| compound | symmetry | case | functional | remark | result |
|---|---|---|---|---|---|
| MoPt5Cu4 | P4/mmm, #123 | - | PBEsol | - | V/N 13.6 Å3/atom |
| face-centered cubic rhodium (001) surface | - | t_film = 17.0 Å | CHGNet 0.3.0 (machine-learned potential) | - | E_surf 1.78 J/m2 |
| Pd8AgZn2 (100) surface | C2/m, #12 | t_film = 6.5 Å | r2SCAN | - | average distance from each atom to its closest neighbor 2.594 angstrom; separation of the film's two opposite outermost atomic planes 5.399 angstrom; minimum atomic pair distance r_min 2.501 angstrom |
| Fe2Pd8Al | C2/m | (100) surface, 19.8 Å film | PBEsol | - | E_surf 2.11 J/m2 |
| CaRuPtSi2 | I-4m2 | Ge substituting for Si, 1 in 10 | HSE06 | - | density of states N(E) averaged over approximately EF ± 0.4 eV 0.256 states/eV per atom |
| YBO2Se (100) surface | Cmc2_1, #36 | t_film = 11.2 Å | revTPSS | - | conduction band minimum below the vacuum level 2.32 eV |
| Bi3SeS3 | P21/m | N substituting for Se, 1 in 4 | HSE06 | - | density of states N(E) averaged over approximately EF ± 0.4 eV 0.153 states/eV per atom |
| Ti4Cu3Al | P4mm | - | WC | - | density of states N(E) averaged over approximately EF ± 0.4 eV 0.598 states/eV per atom |
| BaCu2O2 | I4_1/amd, #141 | Au-for-Cu substitution, 1 out of 12 | r2SCAN | - | substitution energy E_sub 0.46 eV |
| CrSeBr (chromium selenide bromide) | P3m1, #156 | 2D slab, number of layers: 3 | LDA | doubtful | E_vac − E_VBM 4.72 eV |
| Ag2InSnTe4 | I-42m | Ti substituting for Sn, 1 in 4 | r2SCAN | doubtful | density of states N(E) averaged over approximately EF ± 0.4 eV 0.234 states/eV per atom; total magnetization of the cell 1.077 Bohr magnetons; maximum atom-resolved spin moment 0.968 Bohr magnetons |
| Bi2WO6 | P42/mnm | neutral Bi vacancy, 36-atom cell, from the pure elements | PBEsol | - | ΔEf 4.63 eV |
| InGaSe2 | P3m1 | sheet, 3 layers | LDA | doubtful | conduction band minimum below the vacuum level 4.82 eV |
| K3TaSe2Po2 | Fmm2, #42 | - | PBEsol | - | calculated largest eigenvalue gap in the neighborhood of the Fermi level 1.241 eV; calculated energy separation between the highest filled and lowest empty states 1.241 eV |
| Nb2C (diniobium carbide) | Pnma, #62 | W-for-Nb substitution (site 2 of 2), 1 out of 16 | PBEsol | - | substitution energy E_sub 0.42 eV |
| LaAuZnAs2 | P3m1, #156 | neutral As-on-Zn antisite defect, supercell of 45 atoms | PBEsol | - | density of states N(E) averaged over approximately EF ± 0.4 eV 0.192 states/eV per atom |
| Sn2PtS3Se3 | P3m1, #156 | - | LDA | - | calculated energy separation between the highest filled and lowest empty states 0.124 eV |
| KLuO2 | P63/mmc | (11-20) surface, 8.4 Å film | HSE06 | - | average distance from each atom to its closest neighbor 2.265 angstrom; separation of the film's two opposite outermost atomic planes 8.231 angstrom; minimum atomic pair distance r_min 2.083 angstrom |
| TiSnS3Se | - | neutral Sn-on-Ti antisite defect (next to 4 S and 2 Se) in a sheet, supercell of 36 atoms | LDA | doubtful | E_vac − E_VBM 6.20 eV |
| FeCo5Ga6 | Immm | - | HSE06 | - | density of states N(E) averaged over approximately EF ± 0.4 eV 0.161 states/eV per atom |
| Lu2O2S | P-3m1 | neutral O interstitial, 30-atom cell, from the pure elements | HSE06 | - | ΔEf 0.03 eV |
| VMoTaO6 | P-421m | - | PBEsol | - | V/N 10.7 Å3/atom |
| NbWMo4 | Cmm2, #35 | - | PBEsol | - | min. optical phonon freq. at Γ (imag. as negative) 68.45 cm-1 |
| Ti3Ag4 | I4/mmm | neutral Ag vacancy (next to 8 Ag and 6 Ti), 35-atom cell, Ag-rich | r2SCAN | - | ΔEf 1.23 eV |
| Cd6HgS5Se2 | R3m | neutral S vacancy (site 2 of 5), 42-atom cell, from the pure elements | HSE06 | - | ΔEf 3.11 eV |
| InBi4Se7 | P-3m1, #164 | - | PBEsol+D3(BJ) | doubtful: the average over energy may be far from the value at the Fermi level itself, and can even change the other way | density of states N(E) averaged over approximately EF ± 0.4 eV 0.239 states/eV per atom |
| LaBiO4 | C2/c | (001) surface, 10.3 Å film | HSE06 | - | average distance from each atom to its closest neighbor 2.111 angstrom; separation of the film's two opposite outermost atomic planes 9.472 angstrom; minimum atomic pair distance r_min 1.995 angstrom |
| AgCu3 (110) surface | P4/mmm, #123 | t_film = 9.5 Å | HSE12 | - | calculated band gap Eg 0.00 eV |
| La2Fe2O3S2 (100) surface | I4/mmm, #139 | t_film = 7.9 Å | HSE06 | doubtful: it includes the strain energy of another functional's geometry | E_surf 1.54 J/m2 |
| MgZn2S3 | Imm2 | (010) surface, 11.6 Å film | OFR2 | - | conduction band minimum below the vacuum level 3.62 eV |
| Ga7P3As4 | R3m | - | HSE06 | - | ΔHf -0.48 eV atom⁻¹ |
| Fe3Pt2Pd2Ni3 | P4mm | - | r2SCAN | - | density of states N(E) averaged over approximately EF ± 0.4 eV 0.794 states/eV per atom; spin polarisation in the vicinity of the Fermi level -58.77 %; maximum atom-resolved spin moment 3.195 Bohr magnetons |